Computed values

Al0.25Ga0.75N(0001)–Al2O3 interface structure, Ga atom (bonded to 3 N at 1.87 Å; 2.4 Å from the defect's centre; 5.9 Å into the Al0.25Ga0.75N from the interface at the Ga face (0001) of Al0.25Ga0.75N) at an N vacancy (charge +3; 6.1 Å into the Al0.25Ga0.75N from the interface at the N face (000-1) of Al0.25Ga0.75N) in a stack by HSE06 (remark: one small model of the interface; the glass has partly ordered) → q_IAO(Ga) in the ground state 0.89 e
epitaxial Al0.25Ga0.75N constrained to the in-plane lattice of its GaN(0001) substrate, Ga atom (bonded to 1 H at 1.84 Å and 4 N at 1.98 to 2.04 Å; bonded to the added H; 4.2 Å into the Al0.25Ga0.75N from the interface at the Ga face (0001) of GaN) (the higher in binding energy of 2 such) at interstitial H (charge -1; 4.8 Å into the Al0.25Ga0.75N from the interface at the Ga face (0001) of GaN) in a stack by HSE06 (remark: one small model of the interface; the alloy is an ordered stand-in) → q_IAO(Ga) in the ground state 0.82 e
Al2O3 on GaN(0001), Ga atom (bonded to 3 N at 1.99 to 2.03 Å and 1 Al at 2.69 Å; 1.6 Å from the defect's centre; 0.7 Å into the GaN from the interface at the Ga face (0001) of GaN) at an O vacancy (charge 0; 0.8 Å into the amorphous Al2O3 from the interface at the Ga face (0001) of GaN) in a stack by HSE06 (remark: one small model of the interface; the glass has partly ordered) → q_IAO(Ga) in the ground state 0.46 e
Si3N4 on GaN(1-100), Ga atom (bonded to 4 N at 1.93 to 1.99 Å; 1.7 Å into the GaN from the interface) in a stack by HSE06 (remark: one small model of the interface) → q_IAO(Ga) in the ground state 0.85 e